Calculated properties

compound	case	functional	remark	result
3C-SiC	B replacing Si ($\mathrm{B_{Si}}$), 3C polytype, charge 0, spin 1/2, about C3v symmetry, nucleus: Si with 4 C at 1.89 Å, 4.65 Å from the atom with the most spin, mean of 3 alike	PBEsol on HSE06 geometries	-	N↑ − N↓ in the atom's Voronoi cell 0.005 electrons
wurtzite AlN with Mg on 8.33% of the cation sites and Hf on 8.33% of the cation sites	(0001) film at +2% biaxial strain, one quasi-random Al40Mg4Hf4N48 cell, single domain	LDA	not checked against measurements	piezoelectric stress coefficient e$_{33}$ 2.67 C/m2; piezoelectric stress coefficient e$_{31}$ -0.65 C/m2; piezoelectric stress coefficient e$_{15}$ -0.21 C/m2; piezoelectric stress constant e$_{31}$,f of a clamped thin film -2.06 C/m2
gas-phase reaction Hf(iPr)(OMe)3 → HfH(OMe)3 + propene	-	transition-state theory on ωB97M(2)//PBE0-D3(BJ)	not checked against measurements	log10 k$_{uni}$ (s⁻¹) in the high-pressure limit at 200 °C -4.1; log10 k$_{uni}$ (s⁻¹) in the high-pressure limit at 300 °C -1.2; log10 k$_{uni}$ (s⁻¹) in the high-pressure limit at 400 °C 0.9
Pt⁺ + Cl⁻ ion-pair channel in gas-phase electron–PtCl collisions	-	PBE0-D3(BJ)//ωB97X-D3(BJ)	not checked against measurements	0 K thermochemical threshold energy 8.81 eV